DFT results

We ran MACE-MPA-0 (machine-learned potential) on BeAl (Pm-3m, no. 221) and found that its enthalpy of formation is 0.30 eV atom⁻¹. When ordered InSe0.75S0.25 (P3m1, no. 156) is calculated with LDA, the enthalpy of formation is -0.54 eV atom⁻¹. When TaWC2 (P4/mmm, no. 123) is calculated with PW91, the enthalpy of formation is -0.23 eV atom⁻¹. When NbSiC2 (P-4m2) is calculated with PBEsol, the enthalpy of formation is 0.24 eV atom⁻¹. We ran PET-MAD-S 1.6 (machine-learned potential) on LiF (Fm-3m, no. 225) and found that its enthalpy of formation is -3.19 eV atom⁻¹. Experiment gives it a formation enthalpy of -616 kJ/mol (rock salt). When MnPtSn (P4_2/mmc, no. 131) is calculated with rev-vdW-DF2, the enthalpy of formation is -0.16 eV atom⁻¹. We ran WC on Cd3ZnTe2Se2 (Pm, no. 6) (remark: doubtful: it includes the strain energy of another functional's geometry) and found that its enthalpy of formation is -0.47 eV atom⁻¹. When YGaAl4N6 (Cm, no. 8) is calculated with PBEsol, the enthalpy of formation is -1.27 eV atom⁻¹.